Computed values

| formula | symmetry | method | remark | energy of formation [eV per atom] |
|---|---|---|---|---|
| tetragonal BaMg₂Ge₂ | I4/mmm, No. 139 | PET-OMat-S (machine-learned potential) | - | -0.5 |
| hexagonal ZrHf₂B₆ | P6/mmm, No. 191 | r²SCAN+rVV10 | doubtful: it includes the strain energy of another functional's geometry | -1.1 |
| orthorhombic BaSrI₂Br₂ | Pmn2₁, No. 31 | r²SCAN | - | -2.4 |
| rhombohedral NaZnSeH | R3̄m, No. 166 | r²SCAN | - | -0.7 |
| orthorhombic Ti₃WRu₄ | Pmmm, No. 47 | r²SCAN | - | -0.5 |
| triclinic SrGaB₂S₂O₄ | P1̄, No. 2 | r²SCAN | - | -2.0 |
| Ba2AuP | Fm-3m | PBEsol | - | -0.9 |
| cubic PdZn₃N | Pm3̄m, No. 221 | SevenNet-l3i5 (machine-learned potential) | - | -0.1 |
| tetragonal CdHgZn₂S₄ | I4̄2m, No. 121 | r²SCAN+D3(BJ) | - | -0.8 |
| cubic Rb₂AgAlI₆ | Fm3̄m, No. 225 | PBEsol+D3(BJ) | - | -1.3 |
| hexagonal Nb₃CoAl₃Ga₂ | P6̄2m, No. 189 | r²SCAN | - | -0.4 |
| tetragonal Ti₂Pd₂Au₂InAl | P4̄m2, No. 115 | HSE06 | - | -0.6 |